Computed values

Task: estimate the SevenNet-l3i5 (machine-learned potential) result for Au5Al (P4/mmm) (+0.8% biaxial strain in the (001) plane).
Answer: V/N 18 Å³ per atom

Task: estimate the SevenNet-l3i5 (machine-learned potential) result for MgLa2Co2 (Cmmm).
Answer: V/N 24 Å³ per atom